Calculated properties

DFT-r2SCAN run on hydrogen incorporated interstitially at the coincidence phase boundary between Si-terminated, (111)-oriented CoSi2 and (0001)-oriented titanium, most stable solute site, one solute atom every 0.86 nm², 7:12 match of surface cells, rotated 10.9°, Ti strained -2.2% and -2.2% in-plane (remark: an idealized interface, with no sites tried inside the Ti; the partner has distorted; the host has moments that may be an artifact; the interface was relaxed in a higher electronic state) finished: nearest Ti neighbour distance from the H solute = 1.86 Å, Hirshfeld-projected local moment on the H impurity atom = 0.00 μ_B, volume of the Voronoi polyhedron around the H solute = 10.1 Å³
DFT-r2SCAN run on H at the coincidence-site interface formed by joining Ir(111) to Ti(0001), most stable solute site, one solute atom every 1.02 nm², 16:13 match of surface cells, rotated 13.9°, Ti strained 2.7% and 2.7% in-plane (remark: an idealized interface, with no sites tried inside the Ti; the interface's composition is only metastable; a lower structure may exist) finished: nearest Ti neighbour distance from the H solute = 1.85 Å, Hirshfeld-projected local moment on the H impurity atom = 0.00 μ_B, volume of the Voronoi polyhedron around the H solute = 10.8 Å³